{"compound": "trigonal Nd2O2Se (neodymium oxyselenide)", "space_group": "P-3m1", "method": "DFT (r2SCAN)", "remark": "4f moments left out", "net magnetization [Bohr magnetons per atom]": 0.00}
{"compound": "monoclinic BaBi2F8", "space_group": "C2/m", "method": "hybrid DFT (HSE06)", "net magnetization [Bohr magnetons per atom]": 0.00}
{"compound": "tetragonal RbCa2Ta3O10 (rubidium calcium tantalate)", "space_group": "P4/mmm", "method": "DFT (PBE)", "net magnetization [Bohr magnetons per atom]": 0.00}
{"compound": "ZnNi5O8", "space_group": "P1", "method": "r²SCAN+U", "net magnetization [Bohr magnetons per atom]": 0.14}